| Formula | Symmetry | Method | Result |
|---|---|---|---|
| LaAuSi | P63/mmc, No. 194 | DFT (PBEsol) | K_0 97 GPa |
| NiTe | R-3m, No. 166 | r2SCAN+D3(BJ) | wavenumber of the lowest-lying optical phonon at the Brillouin zone centre (negative if imaginary) 81.37 cm⁻¹ |
| ZrNbTiN3 | P6322, No. 182 | DFT (r2SCAN) | mean atomic volume 11.1 A^3/atom |
| MgHg2Zn2Te5 | R3m, No. 160 | DFT (PBEsol) | ΔH_f -0.36 eV/atom |
| TlIn4I2Br3 | Imm2, No. 44 | hybrid DFT (HSE06) | ΔH_f -0.71 eV/atom |
| PbSn4Te5 | R-3m, No. 166 | HISS | theoretical E_g (direct) 0.467 eV |
| Hg4SeTe3 | R3m, No. 160 | PET-OMAD-S (machine-learned potential) | mean atomic volume 33.2 A^3/atom |
| CsTlPb2Cl6 | R3 | LAK | average electron effective mass 1.10 m₀ |